Li, (110) film, about 7 Å thick, with Ag for the outermost Li | LDA (VWN)+SOC | calculated Eg: 0.00 eV
tantalum ditelluride (TaTe₂) [P6₃/mmc, no. 194], 2D sheet, 1 layer | rSCAN | vacuum work function: 5.01 eV
InGa₂AlO₆ [R3, no. 146], germanium substitutional on gallium (Ge_Ga) (site 2 of 2), 1 in 8 | PBEsol | calculated maximum bandgap in the neighbourhood of the Fermi energy: 2.337 eV | calculated energy separation between the highest filled and lowest empty states: 0.000 eV
SrRuO3 [Pnma], (100) surface, 8.2 Å film | PBE | calculated Eg: 0.00 eV; vs measured: bulk SrRuO3 (Pnma): band gap = 0 eV (a metal, no gap)
ZrTiSn₂ [Pmn2₁, no. 31] | PBEsol (remark: without LO-TO splitting) | highest Γ-point phonon frequency: 247 cm⁻¹
2H-CuGaO2 [P63/mmc], (10-10) surface, 10.2 Å film | PET-MAD-S 1.6 (machine-learned potential) | γ_surf: 0.87 J/m2
ScAl₅In₂N₈ [P2/m, no. 10] | PBEsol | E_form: -0.99 eV per atom
Cd₃SSeTe [P3m1, no. 156] | PET-OMat-S (machine-learned potential) | G_VRH: 13.67 GPa | Hill-averaged Young's modulus: 37.05 GPa | elastic modulus C11: 63.05 GPa | elastic modulus C12: 35.67 GPa | elastic modulus C13: 27.78 GPa | elastic modulus C33: 75.44 GPa
AlGa₃Te₂Se₂ [Cm, no. 8] | PBE+D3(BJ) | average bond length from Al to its 4 closest atoms: 2.531 Å | average bond length from Ga to its 4 closest atoms: 2.562 Å
orthorhombic magnesium silicon nitride [Pna2₁, no. 33], (100) surface, 13.2 Å film | PBEsol | conduction band minimum below the vacuum level: 2.56 eV
tetragonal lanthanum dicarbide [I4/mmm, no. 139] | PBEsol | E_form: -0.14 eV per atom; vs measured: formation enthalpy = -17 kcal/mol, or -0.246 eV/atom (298 K)
Al12P9Sb2As [Cm], neutral P-on-Al antisite (site 8 of 8), 24-atom cell | HSE06@PBE | calculated maximum bandgap in the neighbourhood of the Fermi energy: 0.372 eV | calculated energy separation between the highest filled and lowest empty states: 0.372 eV
Ga₂Al₂As₃Bi [Pm, no. 6], phosphorus substitutional on arsenic (P_As) (site 2 of 3), 1 in 12 | PBE | a-axis lattice constant: 7.238 Å | b: 4.162 Å | length of lattice vector c: 7.254 Å | mean distance between the dopant and its 4 nearest neighbours: 2.448 Å | lattice volume change on a per-atom basis: -0.803 %
MoWO₄Cl₄ [Pm, no. 6] | rev-vdW-DF2 | average bond length from Mo to its 2 closest atoms: 1.748 Å
FeSb [P63/mmc], (11-20) surface, 6.0 Å film | PBE | net spin moment: 1.12 μ_B/atom
NaCl-type silver(I) chloride, (110) surface, 9.6 Å film | PBE | E_vac − E_VBM: 5.39 eV; vs measured: AgCl (Fm-3m): ionisation energy = 6 eV (photoemission threshold)